First-principles data

[hybrid DFT (HSE06)] Nb_Pt in free-standing monolayer 1T-PtSe2 (remark: such values missed their lab check): transition level above valence band (+1/0) = 0.74 eV, transition level below conduction band (+1/0) = 1.24 eV, transition level relative to the vacuum level (+1/0) = -5.39 eV
[hybrid DFT (HSE06)] β-Si3N4 (space group P6_3/m, No. 176), Sb replacing Si (Sb_Si), lowest-energy structure taken separately for each charge (remark: not checked against measurements): transition level above valence band (+1/-1) = 2.90 eV, pressure coefficient of the transition level's height above the valence band (+1/-1) = -2 meV/GPa, pressure coefficient of the transition level's depth below the conduction band (+1/-1) = 16 meV/GPa
[hybrid DFT (HSE06)] Mn_Zr in free-standing monolayer 1T-ZrS2 (remark: the defect holds the carrier little better than the perfect sheet does; one charge is never the lowest in HSE06 (negative U); such values missed their lab check): transition level above valence band (+1/0) = 0.01 eV, transition level below conduction band (+1/0) = 2.04 eV, transition level relative to the vacuum level (+1/0) = -7.09 eV
[HSEsol] rhombohedral LaAlO3 (space group R-3c, No. 167), pair made of an O vacancy and a La vacancy (V_O–V_La), lowest-energy structure taken separately for each charge (remark: not checked against measurements): transition level above valence band (+1/0) = 0.52 eV
[DD-PBE0 on r2SCAN geometries] interstitial Zn solute atom in hydrogen-containing amorphous silicon nitride (SiN:H, 20% H), averaged over the lowest-energy site in each cell (remark: not checked against measurements; the glass is a bond-switching model; the guest binds to a flaw of the glass in some cells): transition level above valence band (+2/0) = 2.69 eV
[G₀W₀@r2SCAN + r2SCAN relaxation energies] rutile TiO2 (space group P4_2/mnm, No. 136), Pt replacing Ti (Pt_Ti) (remark: spin-orbit coupling matters here, and is left out; less sure for a partly filled d or f shell; a charge may not be stable; the host's gap is unsure; not converged with the cell's size; not checked against measurements): transition level above valence band (+1/0) = 0.37 eV, transition level above valence band (0/-1) = 2.74 eV
[DFT (r2SCAN)] Si, Ge in an interstitial position (Ge_i), N↑ − N↓ equivalent to 0 μB at q = 0 and 1 μB at q = -1 (remark: one charge would lose its carrier to a band; this method missed its lab check): transition level above valence band (0/-1) = 0.82 eV, transition level below conduction band (0/-1) = -0.05 eV
[rev-vdW-DF2] bismuth atom replacing molybdenum in a free-standing 2H-MoS2 monolayer (remark: such values missed their lab check): transition level above valence band (+1/0) = 0.00 eV, transition level below conduction band (+1/0) = 1.73 eV, transition level relative to the vacuum level (+1/0) = -6.16 eV, transition level above valence band (0/-1) = 0.86 eV, transition level below conduction band (0/-1) = 0.87 eV, transition level relative to the vacuum level (0/-1) = -5.30 eV
[hybrid DFT (HSE06)] a vacancy of Sn in free-standing monolayer 1T-SnS2 (remark: the same atoms are lower as another defect; a charge is only barely stable; such values missed their lab check): transition level above valence band (0/-1) = 2.41 eV, transition level below conduction band (0/-1) = 0.11 eV, transition level relative to the vacuum level (0/-1) = -5.03 eV
[r2SCAN+rVV10 on r2SCAN geometries] an extra Cu atom in amorphous Ga2O3, mean over cells' lowest sites (remark: not checked against measurements; a learned potential made the glass): transition level above valence band (+2/+1) = 1.75 eV
[DD-r2SCAN] wurtzite AlN (space group P63mc), interstitial O, in its lowest form at each charge (remark: the same atoms are lower as another defect; not checked against measurements): transition level above valence band (+1/0) = 1.59 eV, pressure coefficient of the transition level's height above the valence band (+1/0) = -8 meV/GPa, pressure coefficient of the transition level's depth below the conduction band (+1/0) = 52 meV/GPa
[hybrid DFT (HSE06)] ZnTe, W replacing Zn (W_Zn) (remark: spin-orbit coupling matters here, and is left out; less sure for a partly filled d or f shell): transition level above valence band (+2/+1) = 0.49 eV, transition level below conduction band (+2/+1) = 1.84 eV, transition level above valence band (+1/0) = 1.10 eV, transition level below conduction band (+1/0) = 1.22 eV, transition level above valence band (0/-1) = 1.89 eV, transition level below conduction band (0/-1) = 0.43 eV
[DFT (r2SCAN)] O interstitial in low-density amorphous InGaZnO4 (4.75 g/cm³), at a site where it rests at charge 0 as a peroxide ion, with O bonded to Ga at 1.94 Å, Zn at 2.21 Å, and O bonded to Ga at 2.05 Å, In at 2.21 Å (remark: a learned potential made the glass; not checked against measurements, and a related check on crystals missed; one site in one model; includes a lasting rearrangement of the glass): transition level above valence band (0/-2) = 0.49 eV
[DD-RSH-CAM] BN (space group F-43m), interstitial F (remark: a lower state may be missing; this method missed its lab check): transition level above valence band (+1/0) = 3.25 eV, transition level below conduction band (+1/0) = 3.29 eV, transition level above valence band (0/-1) = 4.37 eV, transition level below conduction band (0/-1) = 2.17 eV
[hybrid DFT (HSE06)] coplanar N_Se–V_Se defect pair in 2D 2H-WSe2 (free-standing monolayer) (remark: such values missed their lab check): transition level above valence band (+1/0) = -0.17 eV, transition level below conduction band (+1/0) = 2.25 eV, transition level relative to the vacuum level (+1/0) = -5.65 eV, transition level above valence band (0/-1) = 0.74 eV, transition level below conduction band (0/-1) = 1.34 eV, transition level relative to the vacuum level (0/-1) = -4.74 eV
[G₀W₀@r2SCAN + r2SCAN+rVV10 relaxation energies] 2H-MoSe2 (space group P63/mmc), interstitial As (remark: a lower state may be missing; a charge may not be stable; not converged with the cell's size; not checked against measurements): transition level above valence band (+3/+2) = -0.10 eV
[hybrid DFT (HSE06)] H adatom on a freestanding GaS monolayer (remark: the same atoms are lower as another defect; such values missed their lab check): transition level above valence band (+1/-1) = 2.10 eV, transition level below conduction band (+1/-1) = 1.14 eV, transition level relative to the vacuum level (+1/-1) = -4.68 eV
[DD-r2SCAN] wurtzite GaN (space group P63mc), interstitial F, net spin 1 μB at charge 0 and 0 μB at charge -1 (remark: one charge is never the lowest (negative U)): transition level above valence band (0/-1) = 0.96 eV, transition level below conduction band (0/-1) = 2.73 eV
[HSE06 on r2SCAN geometries] Al_i in a-SiOCN:H (11% H), averaged over the lowest-energy site in each cell (remark: not checked against measurements; the glass is a bond-switching model): transition level above valence band (+3/+1) = 1.07 eV, transition level above valence band (+1/0) = 3.49 eV
[r2SCAN with HSE06 band edges] monoclinic HfO2 (space group P2_1/c, No. 14), Ti replacing Hf (Ti_Hf) (remark: less sure for a partly filled d or f shell; the host's gap may be too narrow; this method missed its lab check): transition level above valence band (0/-1) = 3.95 eV, transition level below conduction band (0/-1) = 1.73 eV, transition level above valence band (-1/-2) = 5.04 eV, transition level below conduction band (-1/-2) = 0.64 eV
[hybrid DFT (HSE06)] quartz (SiO2) (space group P3_221, No. 154), Se replacing O (Se_O), lowest-energy structure taken separately for each charge (remark: not checked against measurements): transition level above valence band (+1/0) = 2.04 eV, pressure coefficient of the transition level's height above the valence band (+1/0) = 68 meV/GPa, pressure coefficient of the transition level's depth below the conduction band (+1/0) = 37 meV/GPa
[DFT (r2SCAN)] O-site N in amorphous In-Zn mixed oxide ([In]:[Zn] = 2:1), 3-fold O site, pre-defect bonds to In of 2.09/2.09/2.12 Å (remark: a learned potential made the glass; not checked against measurements, and a related check on crystals missed; one site in one model; includes a lasting rearrangement of the glass): transition level above valence band (+1/-1) = 0.92 eV
[r2SCAN with HSE06 band edges] ceria (CeO2), Cu in an interstitial position (Cu_i) (remark: a lower state may be missing; less sure for a partly filled d or f shell; r2SCAN misplaces the host's 4f levels; the host's gap may be too narrow): transition level above valence band (+3/+2) = 0.83 eV, transition level below conduction band (+3/+2) = 2.80 eV, transition level above valence band (+2/+1) = 1.41 eV, transition level below conduction band (+2/+1) = 2.22 eV
[r2SCAN with HSE06 band edges] cubic Sc2O3, Sb replacing Sc (Sb_Sc), substitutional site 8a, coordination number 6 with O ligands, mean bond length at the site 2.12 Å (remark: the host's gap may be too narrow): transition level above valence band (+2/0) = 3.40 eV, transition level below conduction band (+2/0) = 2.29 eV